compound  case  theory  remark  average initial-state O 1s BE shift vs. the same atoms in the defect-free cell [eV]
amorphous InGaZnO4  14 O atoms (those within 4 Å of the defect) at an O vacancy holding one H (charge -1; as H on metal; the missing O was bonded to 1 Ga and 3 Zn; nearest metals Zn at 1.8 Å, Zn at 1.9 Å, Zn at 2.0 Å, Ga at 3.0 Å and In at 3.3 Å)  r²SCAN  not checked against measurements; a learned potential made the glass; it may ionize in a larger cell; metals trap two of the electrons, and in HSE06 such forms are almost never as stable as charge +1; without the cell's charged background, about 0.2 eV higher per unit of positive charge  -0.29